Calculated properties

TASK gives SrCaTa2N2O4 (Pm) (remark: doubtful) a hole effective mass mh* harmonically averaged over directions of 0.819 m₀. HSE06 hybrid DFT predicts that a (11-20) slab of Ta3W3Mo (R3m) (t_film = 11.3 Å) has an average DOS within approximately ±0.2 eV of the Fermi level of 0.576 states/eV per atom. PBEsol+SOC predicts that ScCo (Pm-3m) has a max. atomic spin moment ms of 0.262 Bohr magnetons and a maximum absolute local orbital moment of 0.011 Bohr magnetons. GGA-PBEsol gives an As atom occupying an O lattice site (site 7 of 7) in Zn3Mo2O9 (P21/m) (sublattice concentration 1/18) a cell spin magnetic moment of 1 Bohr magnetons and a max. atomic spin moment ms of 0.317 Bohr magnetons. rMS-RPBEl gives a sheet of Au2BrI (remark: doubtful) an IP of 4.68 eV. r2SCAN meta-GGA gives a (10-10) slab of Pb2Sn4S3Se3 (P-3m1) (t_film = 10.8 Å) a surface energy of 0.26 J/m². PET-OMat-S (machine-learned potential) predicts that AgAuTe (C2/m) (remark: doubtful: it relaxed to a cell whose proportions differ from the given one's by over 8%) has a heat of formation of -0.09 eV/atom. GGA-PBEsol predicts that a (001) slab of Ni3Ge4 (C2/m) (t_film = 9.3 Å) has a surface energy of 1.37 J/m². r2SCAN meta-GGA gives the (11-20) surface of Zr3NbAl2C2 (P3m1) (6.5 Å film) an average DOS within approximately ±0.2 eV of the Fermi level of 0.562 states/eV per atom. r2SCAN meta-GGA gives a (100) slab of NaLi2CrO4 (I-42m) (t_film = 12.5 Å) an IP of 4.78 eV. r2SCAN meta-GGA gives the (100) surface of Sr3SiO (Pnma) (3.5 Å film) a surface energy of 0.72 J/m². PET-OMat-S (machine-learned potential) predicts that a neutral Ta vacancy in TaWRu6 (P4/mmm) (32 atoms per supercell, pure elements as reference) has a formation energy of 4.46 eV. r2SCAN meta-GGA predicts that Mg5Bi (P-62m) has a heat of formation of -0.01 eV/atom. GGA-PBEsol gives a neutral O interstitial in IrAg2CuAl4 (P3m1) (32-atom supercell) an average DOS within approximately ±0.4 eV of the Fermi level of 0.271 states/eV per atom. HSE06 hybrid DFT gives a (100) slab of Ta4In (C2/m) (t_film = 6.8 Å) (remark: doubtful: the cells may differ in a second way, such as a distortion that only some of them made, so their differences needn't come from the stated change) a workfunction of 3.63 eV. GGA-PBEsol gives Sr4MgZnSb4 (Cm) an average distance d_avg from Mg to the 4 nearest atoms of 2.886 angstrom and an average distance d_avg from Zn to the 4 nearest atoms of 2.819 angstrom.